At the PBEsol level, Ge4S2SeTe [Cm] (remark: doubtful: the gap is so narrow that the bands may be inverted) shows an electron band mass of 0.13 m_e. According to HSE06, Ag2SrSiS3Se [P1] has an electron band mass of 0.24 m_e. According to r2SCAN, Zr2In2Ag2Te3Se3 [Pm] has an electron band mass of 0.75 m_e. According to r2SCAN, BaPbSnO4 (barium lead tin oxide) [Cmcm] has an electron band mass of 0.47 m_e. According to r2SCAN, In3P2As [I-4m2] has an electron band mass of 0.05 m_e. At the r2SCAN level, CdGaSbTe [R3m] (remark: doubtful: the gap is so narrow that the bands may be inverted) shows an electron band mass of 0.02 m_e. At the WC level, LuNaPo2 [R-3m] shows an electron band mass of 0.42 m_e. At the PBEsol level, MnSiO3 [R-3] (remark: doubtful) shows an electron band mass of 6.46 m_e. At the TASK level, CsRbCa2As2 (cesium rubidium calcium arsenide) [P4mm] shows an electron band mass of 0.81 m_e. According to r2SCAN, Pb2BiNbO6 [C2/m] has an electron band mass of 0.47 m_e. At the rVV10 level, C4Te6 [P21/c] (remark: doubtful) shows an electron band mass of 0.64 m_e. At the SCAN level, Au3TeSe3Br [R3m] (remark: doubtful) shows an electron band mass of 0.19 m_e.